Simulation summary

VAlBi intermetallic (P3_112) / GGA-PBE / formation energy from the elements: 0.22 eV/atom
In4Ga4SbAs3Bi4 (R3m) / GGA-PBEsol / formation energy from the elements: 0.01 eV/atom
Ga3Al2InN6 (gallium aluminum indium nitride) (P31m) / PBEsol+D3 / formation energy from the elements: -1.00 eV/atom
HfMoN2 (hafnium molybdenum nitride) (P-6m2) / GGA-PBE / formation energy from the elements: -0.86 eV/atom